Simulation summary

With HSE06 hybrid DFT, we obtain for the (001) surface of Cd2SiO4 (Fddd) (11.8 Å film) a surface energy of 0.84 J/m².
With HISS, we obtain for a (11-20) slab of TiNbMo2N4 (P-6m2) (d_slab = 5.7 Å) (remark: doubtful: it includes the strain energy of another functional's geometry) a surface energy of 2.61 J/m².
Calculations on a (010) slab of ZnAl3 (C2/m) (d_slab = 4.2 Å) with vdW-DF3-opt1 (remark: doubtful: it includes the strain energy of another functional's geometry) yield a surface energy of 1.07 J/m².
Calculations on a (10-11) slab of Pt2CuIn4 (R-3m) (d_slab = 7.4 Å) with r2SCAN meta-GGA yield a surface energy of 0.81 J/m².
Calculations on a (110) slab of Y2CoAg (P4/mmm) (d_slab = 9.5 Å) with DFT (PBEsol) yield a surface energy of 1.09 J/m².
Calculations on a (100) slab of Sr2Ag2In (C2/c) (d_slab = 15.4 Å) with r2SCAN+D4 (remark: doubtful: it includes the strain energy of another functional's geometry) yield a surface energy of 0.66 J/m².
With HISS, we obtain for the (100) surface of Ta5Pt (C2/m) (19.3 Å film) (remark: doubtful: it includes the strain energy of another functional's geometry) a surface energy of 3.94 J/m².
Calculations on a (100) slab of V8Cr (I4/mmm) (d_slab = 8.8 Å) with HSE03 (remark: doubtful: it includes the strain energy of another functional's geometry) yield a surface energy of 2.52 J/m².
Calculations on a (110) slab of Ag8Ga (I4/mmm) (d_slab = 12.1 Å) with DFT (PBEsol) yield a surface energy of 1.14 J/m².
With HSE06 hybrid DFT, we obtain for a (110) slab of AgAuPdSn (F-43m) (d_slab = 18.4 Å) (remark: doubtful: it includes the strain energy of another functional's geometry) a surface energy of 0.74 J/m².
Calculations on the (100) surface of LaAg2Zn2 (I4/mmm) (6.4 Å film) with DFT-LDA (remark: doubtful: it includes the strain energy of another functional's geometry) yield a surface energy of 1.11 J/m².
With DFT (PBEsol), we obtain for a (010) slab of Rb2CaBr4 (C2/m) (d_slab = 10.8 Å) a surface energy of 0.27 J/m².
Calculations on a (100) slab of MoNiSi (Pnma) (d_slab = 11.9 Å) with r2SCAN meta-GGA yield a surface energy of 3.03 J/m².
With r2SCAN+rVV10, we obtain for a (010) slab of LiFeAl2O6 (C2/m) (d_slab = 12.6 Å) (remark: not the ground state; doubtful: it includes the strain energy of another functional's geometry) a surface energy of 1.68 J/m².
Calculations on a (10-10) slab of Sc4CoPd2Zn (R-3m) (d_slab = 5.3 Å) with DFT (PBEsol) yield a surface energy of 1.56 J/m².
Calculations on a (101) slab of scheelite SrWO4 (d_slab = 9.8 Å) with r2SCAN+SOC (remark: doubtful: it includes the strain energy of another functional's geometry) yield a surface energy of 0.66 J/m².